| crystal | space group | system | theory | remark | result |
|---|---|---|---|---|---|
| cubic PtTi$_{3}$ | Pm-3n, #223 | (111) face | DFT (r2SCAN) | - | surface energy 2.19 J/m2 |
| SrLaAlO4 | C2/m | - | DFT (r2SCAN) | - | shear modulus 92 GPa; Young's modulus 230 GPa |
| monoclinic VCr$_{2}$GaO$_{6}$ | C2/c, #15 | - | hybrid DFT (HSE06) | - | largest atomic moment 2.43 μB; magnetisation 0.00 T; lead of parallel spins over the best other order -32 meV per magnetic atom |
| Sc2MgZrAs4 | I4/mmm | - | DFT (r2SCAN) | - | net magnetic moment 0.00 μB/atom |
| monoclinic (H$_{3}$O)$_{2}$SnCl$_{6}$·8H$_{2}$O | P2$_{1}$/c, #14 | - | r2SCAN+rVV10 | - | net magnetic moment 0.00 μB/atom |
| rhombohedral (CH$_{4}$)$_{3}$(S$_{6}$) | R3, #146 | - | r2SCAN+rVV10 | - | formation energy -0.16 eV/atom |
| rhombohedral Na$_{2}$PbO$_{6}$H$_{6}$ | R-3, #148 | - | r2SCAN+rVV10 | - | volume 9.6 Å³/atom |
| triclinic WHf$_{15}$O$_{32}$ | P1, #1 | (20-1) face | DFT (r2SCAN) | - | surface energy 1.55 J/m2 |
| tetragonal Cu$_{2}$PoO$_{4}$ | I4$_{1}$/a, #88 | - | DFT (r2SCAN) | - | volume 11.3 Å³/atom |
| orthorhombic Pd$_{6}$AsS | Pmc2$_{1}$, #26 | (001) face | DFT (r2SCAN) | on the second side of (001), next to Pd | barrier to splitting adsorbed H2 in r2SCAN 0.39 eV; transition-state energy for splitting H2 in r2SCAN -0.04 eV; energy of H2's fragments side by side in r2SCAN -0.34 eV |
| BaAl2HfO6 | C2 | - | DFT (r2SCAN) | - | density 5.33 g/cm³; energy above competing phases 56 meV/atom; cohesive energy 6.70 eV/atom |
| monoclinic scandium aluminate | C2/m, #12 | - | DFT (r2SCAN) | - | electron self-trapping energy 0.38 eV; depth of the self-trapped electron's level 1.43 eV; depth of the level of an electron self-trapped on Sc 1.43 eV |